First-principles data

## trigonal CsPbBiBr6 [P312]
LDA results
remark: doubtful: it relaxed to a cell whose proportions differ from the given one's by over 8%
average volume per atom: 39 Å³/atom

## trigonal AuAgBr6 [P312]
LDA results
lowest zone-centre optic mode frequency (negative when imaginary): 51.60 cm⁻¹

## orthorhombic ordered Hf0.5Zr0.5B [Amm2]
GGA-PBEsol results
density of states within about 0.2 eV of the Fermi energy: 0.669 states/eV per atom
average vF: 3.695 10⁵ m/s
arithmetic mean of the Voigt and Reuss shear moduli: 145.6 GPa
polycrystalline Young's modulus (Hill): 347.3 GPa
direction-averaged ωp: 4.971 eV
directionally averaged resistivity–mean free path product: 9.268 10⁻¹⁶ Ω m²

## tetragonal AgIn2AsS2 [I-4m2], at 2 GPa
PBE0 results
calculated direct gap Eg,dir: 1.518 eV

## monoclinic InGaS2Te [Cc]
HSE results
electron band mass: 0.25 mₑ

## tetragonal Fr2AgBiBr2Cl4 [I4/mmm]
GGA-PBEsol results
remark: doubtful: the cell and its end members may not have kept one structure
ΔE_mix vs. Fm-3m Fr2AgBiCl6 and Fm-3m Fr2AgBiBr6: 4.353 meV/atom

## tetragonal Cu2AlBSe4 [I-4], +3% uniaxial strain along [001], other dimensions held
r²SCAN results
strain-induced change in total energy: 6.382 meV/atom
σ (uniaxial, tension positive): 3.494 GPa

## orthorhombic Hf2ZrTa3Mn6 [Cmmm]
r²SCAN+rVV10 results
density of states within about 0.4 eV of the Fermi energy: 0.723 states/eV per atom
near-EF spin polarization: -49.89 %
maximum atom-resolved spin moment: 0.549 μB

## SrCo2In2 [I4/mmm], on the lattice of SrIr2In2
HSE results
density of states within about 0.2 eV of the Fermi energy: 0.520 states/eV per atom
near-EF spin polarization: -9.70 %
maximum atom-resolved spin moment: 1.986 μB

## tetragonal Pd4Zn2GaSn [P4/mmm]
PET-OMAD-S (machine-learned potential) results
lowest zone-centre optic mode frequency (negative when imaginary): 84.29 cm⁻¹

## hexagonal Hf6PtAl2 [P-62m]
HSEsol results
density of states within about 0.2 eV of the Fermi energy: 0.569 states/eV per atom

## tetragonal K2GaAlO4 [I-4]
HSE results
formation energy: -2.3 eV/atom

## rhombohedral MgCdZn5Te7 [R3m]
r²SCAN+D3(BJ) results
formation energy: -0.6 eV/atom

## trigonal CaScAu2Ga2 [P-3m1], at 8 GPa
r²SCAN results
change in cell volume: -8.758 %

## cubic Zn7Rh [Fm-3m]
HSE results
remark: doubtful
density of states within about 0.2 eV of the Fermi energy: 0.294 states/eV per atom

## trigonal TiSn3S6Te2 [P3m1], -1.5% uniaxial strain along [11-20]
rVV10 results
calculated band-gap energy: 0.0 eV

## tetragonal CaFI [P4/nmm]
LDA results
average volume per atom: 22 Å³/atom

## tetragonal K2AgAuH6 [I4/mmm]
MS2 results
remark: doubtful: it includes the strain energy of another functional's geometry
ΔE_mix vs. I4/mmm KAuH3 and I4/mmm KAgH3: -25.26 meV/atom

## cubic CaGa3 [Pm-3m]
HSEsol results
density of states within about 0.2 eV of the Fermi energy: 0.351 states/eV per atom
average vF: 9.772 10⁵ m/s
arithmetic mean of the Voigt and Reuss shear moduli: 39.83 GPa
polycrystalline Young's modulus (Hill): 95.41 GPa
C11: 97.37 GPa
C12: 30.19 GPa

## triclinic K4H4TeS3 [P1]
r²SCAN results
formation energy: -0.7 eV/atom

## orthorhombic TaMoIrPt [Pmmm]
HSE results
density of states within about 0.2 eV of the Fermi energy: 0.332 states/eV per atom
average vF: 8.323 10⁵ m/s

## Al4PAs3 [P-4m2]
mTASK results
orientationally averaged effective hole mass (harmonic average): 0.333 mₑ

## tetragonal MgGa2SnN4 [I-42m]
r²SCAN results
calculated direct gap Eg,dir: 1.650 eV

## InBSb2 [P-4m2], +2% uniaxial strain along [100]
HSE12s results
calculated band-gap energy: 0.0 eV